Simulation summary

According to PBEsol, RbAmO2F2 [R-3m, #166] has a G_VRH of 24.93 GPa, a VRH-averaged elastic modulus E of 64.48 GPa, an elastic constant C11 of 102.0 GPa, an elastic constant C12 of 57.34 GPa, an elastic constant C13 of 28.44 GPa and an elastic constant C33 of 62.63 GPa.